{"formula": "CoGa8Y2", "sg": "#123", "case": "point defect V_Ga^× (site 3 of 3), 33 atoms per supercell", "xc": "GGA-PBE", "electronic density of states near the Fermi level (within about 0.4 eV) [states/eV per atom]": 0.375}
{"formula": "Hf3MoN2", "sg": "#38", "xc": "GGA-PBE", "mean atomic volume [Å3/atom]": 14.6}
{"formula": "O4RuW", "sg": "#113", "xc": "PET-OMat-S (machine-learned potential)", "lowest q = 0 optical phonon frequency ν_opt (minus sign if imaginary) [cm-1]": 161.9}
{"formula": "HfO8Ti3", "sg": "#65", "case": "point defect N_O (site 2 of 3), x_N = 6.25%", "xc": "GGA-PBEsol", "net spin magnetisation per cell [Bohr magnetons]": 1}
{"formula": "PtZnZr2", "sg": "#99", "case": "(110) slab, 7.1-Å-thick slab", "xc": "GGA-PBEsol", "vacuum work function [eV]": 4.10}
{"formula": "niobium phosphide", "sg": "#194", "case": "point defect O_P, x_O = 25%", "xc": "GGA-PBEsol", "lattice parameter a [Å]": 3.168, "lattice constant c [Å]": 6.567, "average nearest-neighbor distance at the 6-coordinate dopant site [Å]": 2.353, "volume change per atom [%]": -8.002}
{"formula": "AlAs2Ga2Sb", "sg": "#119", "xc": "PET-OMAD-S (machine-learned potential)", "remark": "without LO-TO splitting", "top zone-centre optical mode [cm-1]": 350}
{"formula": "Al5As3P2", "sg": "#119", "case": "(100) slab, 7.9-Å-thick slab", "xc": "SCAN", "CBM depth below vacuum [eV]": 4.22}